formula	case	functional	remark	C_Q (e²qQ/h) of ¹¹⁵In [MHz]
amorphous In-Ga oxide (In:Ga = 2:1)	In atom (bonded to 6 O; 3.84 Å from the defect) at an O vacancy holding one H (charge -1; as H on metal; the missing O was bonded to 1 In and 2 Ga; nearest metals In at 1.5 Å, Ga at 2.1 Å, Ga at 2.1 Å, In at 3.2 Å and Ga at 3.4 Å)	HSE06 on r²SCAN geometries	such values missed their lab check, which had only other elements; a learned potential made the glass; the structure isn't a minimum in HSE06; it may ionize in a larger cell; metals trap two of the electrons, and in HSE06 such forms are almost never as stable as charge +1	351
amorphous In-Ga-O with In:Ga = 1:2	In atom (bonded to 5 O; 3.99 Å from the defect) at an O vacancy (charge 0; the missing O was bonded to 2 In and 1 Ga; nearest metals Ga at 1.5 Å, In at 1.8 Å, In at 2.3 Å, Ga at 3.4 Å and Ga at 3.4 Å)	HSE06 on r²SCAN geometries	such values missed their lab check, which had only other elements; a learned potential made the glass	170